PET-MAD-S 1.6 (machine-learned potential) run on FrCs2K3Br6 (space group C2/m) finished: V/N = 42.8 Å^3/atom
DFT (PBEsol) run on Pb6HgTe7 (space group I4/mmm) (remark: without LO-TO splitting) finished: highest Γ-point phonon frequency = 125 cm⁻¹
HSEsol run on La3PSe2 (space group C2/m) finished: theoretical E_gap = 0.00 eV
r2SCAN meta-GGA run on Pb2SSe (space group C2/m) finished: lattice constant a = 14.25 Å, lattice parameter b = 4.296 Å, cell parameter along the c axis = 7.438 Å, mass per unit volume = 7.781 g cm⁻³, nearest-neighbor distance averaged over all atoms = 3.017 Å, β (conventional cell) = 99.98 degrees
r2SCAN meta-GGA run on Cd4HgO5 (space group I4/m) (remark: without LO-TO splitting) finished: highest Γ-point phonon frequency = 386 cm⁻¹
DFT-LDA run on RhAl2In (space group I-4m2) finished: V/N = 15.6 Å^3/atom
HSE06 hybrid DFT run on A15 Ti3Hg finished: density of states within about 0.2 eV of the Fermi energy = 0.276 states/eV per atom
SG4 run on Hg2Zn3S2Te3 (space group R3m) (remark: without LO-TO splitting) finished: highest Γ-point phonon frequency = 314 cm⁻¹